Calculated properties

formula, symmetry, case, theory, result, expt.
PtNiCo4Ru2, No. 10, "biaxial ε_∥ = +1.5%, (010) plane", PBE, cell parameter a 4.529 Å; lattice parameter b 2.582 Å; lattice parameter c 8.782 Å; ρ 11.33 g/cm³; nearest-neighbor distance averaged over all atoms 2.569 Å; d_min(Pt–first shell) 2.582 Å, -
Ti2GeSi3, C2, -4.5% biaxial strain in the (001) plane, PBEsol, cell parameter a 4.604 Å; lattice parameter b 7.905 Å; lattice parameter c 4.919 Å; ρ 5.302 g/cm³; nearest-neighbor distance averaged over all atoms 2.540 Å; d_min(Ti–first shell) 2.547 Å, -
Mn2Sn3Ge, I41/amd, -, PBE, cell parameter a 4.026 Å; lattice parameter c 31.20 Å, -
Nb3Mn8Si, P3m1, -, PBE, cell parameter a 4.757 Å; lattice parameter c 7.821 Å, -
V3Bi3N8, No. 6, under uniaxial strain of -0.8% in the [100] direction, PBE, cell parameter a 7.786 Å; lattice parameter b 3.392 Å; lattice parameter c 9.402 Å; ρ 6.336 g/cm³; nearest-neighbor distance averaged over all atoms 1.941 Å; d_min(Bi–first shell) 2.215 Å, -
SnHf3S8, No. 164, "biaxial ε_∥ = +2%, (0001) plane", PBE+D3(BJ), cell parameter a 3.687 Å; lattice parameter c 22.87 Å; ρ 5.616 g/cm³; nearest-neighbor distance averaged over all atoms 2.563 Å; d_min(S–first shell) 2.555 Å; first-shell S bond distance (max.) 2.587 Å, -
AlGa5In2N8, No. 156, "biaxial ε_∥ = -1.6%, (0001) plane", PBE, cell parameter a 3.238 Å; lattice parameter c 21.76 Å; ρ 6.028 g/cm³; nearest-neighbor distance averaged over all atoms 1.968 Å; d_min(Al–first shell) 1.875 Å; first-shell Al bond distance (max.) 1.956 Å, -
W2GdBSi, No. 63, -, PBE+U, cell parameter a 3.904 Å; lattice parameter b 11.41 Å; lattice parameter c 7.735 Å, -
HfZnCu2Se4, No. 121, at 4 gigapascals, r²SCAN, cell parameter a 5.631 Å; lattice parameter c 10.97 Å; ρ 6.555 g/cm³; nearest-neighbor distance averaged over all atoms 2.398 Å; average nearest-neighbor distance at the 4-coordinate Hf site 2.503 Å, -
VMnBa2O6, No. 225, -, PBE+U, cell parameter a 8.030 Å, -
AlB5N3P3, No. 156, -, rev-vdW-DF2, cell parameter a 2.968 Å; lattice parameter c 17.28 Å; ρ 2.722 g/cm³; nearest-neighbor distance averaged over all atoms 1.777 Å, -
Ga2AsBi, P-4m2, at 1 GPa, r²SCAN, cell parameter a 5.249 Å; lattice parameter c 3.235 Å; ρ 7.887 g/cm³; nearest-neighbor distance averaged over all atoms 2.715 Å; d_min(Bi–first shell) 2.876 Å; first-shell Bi bond distance (max.) 3.336 Å, -
CuCrS2 (copper chromium disulfide), No. 166, -, PBEsol, cell parameter a 3.467 Å; lattice parameter c 20.29 Å; ρ 4.239 g/cm³; nearest-neighbor distance averaged over all atoms 2.183 Å; d_min(S–first shell) 2.123 Å; first-shell S bond distance (max.) 2.364 Å, "a = 3.482, c = 18.686 Å (rhombohedral)"
AlNi4Ti, No. 216, -, r²SCAN, cell parameter a 6.594 Å; ρ 7.174 g/cm³; nearest-neighbor distance averaged over all atoms 2.463 Å; d_min(Ni–first shell) 2.328 Å; first-shell Ni bond distance (max.) 2.335 Å, -
Re2Mo2SSe7, No. 156, -, r2SCAN+D3(BJ), cell parameter a 3.294 Å; lattice parameter c 25.48 Å; ρ 7.968 g/cm³; nearest-neighbor distance averaged over all atoms 2.499 Å, -
NbNa3O8, No. 121, "biaxial ε_∥ = +1%, (001) plane", PBE, cell parameter a 6.277 Å; lattice parameter c 8.024 Å; ρ 3.045 g/cm³; nearest-neighbor distance averaged over all atoms 1.772 Å; d_min(Na–first shell) 2.397 Å; first-shell Na bond distance (max.) 2.426 Å, -